First-principles data

rev-vdW-DF2 gives solid Mo(dmamp)2(NtBu)2 (molecular crystal, space group P-1, 2 formula units per primitive cell, hypothetical packing copied from the W analogue) a lowest optical phonon frequency at Γ of 29 cm-1. RPBE on r2SCAN geometries predicts that La diffusion via vacancies in WC (P6̄m2) (on W's site, paired with a vacancy of W) (remark: not checked against measurements; may not be converged with the cell's size) has a solute–vacancy binding enthalpy at 0 K (positive when the pair is bound) of 2.58 eV.